Simulation summary

Within PBEsol, GaP2 (Pa-3) is found to have a phonon-limited resistivity at 300 K of 20.9 μΩ cm.

Within LDA, ScInSb2Te6 (R3m) is found to have a density of states within about 0.2 eV of the Fermi level of 0.280 states/eV per atom.

Within GW (G0W0 from r²SCAN), ordered Mg0.25Zn0.25Cd0.5Te (Cm) (+3% biaxial strain in (010), no Poisson relaxation) is found to have a calculated band gap of 1.90 eV.

Zn3S2Te (P6_3mc) was studied in HSE06, where its calculated band gap equals 1.25 eV.